DFT (r2SCAN) gives NiGaF6 in R-3 a bulk modulus of 46 GPa.

r2SCAN+U predicts that Li2MnO2 in P-3m1 has a bulk modulus of 115 GPa.